* Bi3As5 (R3m): MACE-MPA-0 (machine-learned potential) (remark: doubtful: it relaxed to a cell whose proportions differ from the given one's by over 8%) elastic stiffness constant C44 14.16 GPa, Voigt-Reuss-Hill Poisson ratio ν_VRH 0.349, longitudinal wave speed cL in a polycrystal 2.804 km s⁻¹, polycrystalline transverse sound velocity 1.349 km s⁻¹, θD from elastic constants 148.5 K
* Ba2TiSnO6 (P4/mmm), uniaxial strain ε = -2.4% along [001]: DFT-r2SCAN atomic volume 13 Å³ per atom